DFT results

According to r2SCAN meta-GGA, AsNi$_{8}$Si$_{2}$ in Immm, #71 has an average QTAIM atomic volume of Ni of 10.9 Å3, an average QTAIM atomic volume of Si of 10.5 Å3 and an average QTAIM atomic volume of As of 13.9 Å3.

According to r2SCAN meta-GGA, Au$_{4}$Pd$_{4}$Sn in I4/mmm, #139 has an average QTAIM atomic volume of Pd of 15.9 Å3, an average QTAIM atomic volume of Au of 17.8 Å3 and an average QTAIM atomic volume of Sn of 15.3 Å3.

At the r2SCAN meta-GGA level, GeHoNaO$_{4}$ in Pnma, #62 shows an average QTAIM atomic volume of Na of 8.3 Å3, an average QTAIM atomic volume of Ho of 13.6 Å3, an average QTAIM atomic volume of Ge of 8.0 Å3 and an average QTAIM atomic volume of O of 16.4 Å3.

According to r2SCAN+rVV10, C$_{16}$H$_{14}$N$_{2}$O$_{4}$ in P-1, #2 has an average QTAIM atomic volume of C of 9.7 Å3, an average QTAIM atomic volume of H of 5.2 Å3, an average QTAIM atomic volume of O of 17.4 Å3 and an average QTAIM atomic volume of N of 14.4 Å3.